r²SCAN+rVV10 predicts that the (010) surface plane of LaTh2As3 (space group Immm) has an electron work function of 3.0 eV. r²SCAN+rVV10 gives the (22-1) surface plane of Ag3Sn2Te4 (space group C2/c) an electron work function of 4.7 eV. r²SCAN+rVV10 predicts that the (211) surface of Y3InN (space group Pm-3m) has an electron work function of 3.0 eV. r2SCAN gives the (100) surface of Al (space group Fm-3m) an electron work function of 4.3 eV. As measured, the (100) surface of Al (Fm-3m) has a work function of 4.2 eV (fcc, single crystal, (100) face). r2SCAN gives the (001) surface of Y2Co2Al (space group Immm) an electron work function of 2.2 eV. r2SCAN gives the (150) surface plane of HfTiZnN (space group Cmcm) an electron work function of 3.7 eV. r²SCAN+rVV10 gives the (210) surface plane of Y2Cu2Ag (space group P4/mbm) an electron work function of 3.9 eV. r2SCAN gives the (112) surface of SrAg9Ga2 (space group I41/amd) an electron work function of 4.2 eV.